Computed values

According to r2SCAN with independent particles and HSE06's gap, at long wavelengths, Ag2TiO3 (C2/m) has a Δn(ω→0) in the IPA of 0.034 and an independent-particle refractive index in the long-wavelength limit of 2.44.
At the r2SCAN+rVV10 with independent particles and HSE06's gap, at long wavelengths level, Hg3Ta2O2F8 (P1) shows a Δn(ω→0) in the IPA of 0.843 and an independent-particle refractive index in the long-wavelength limit of 2.13.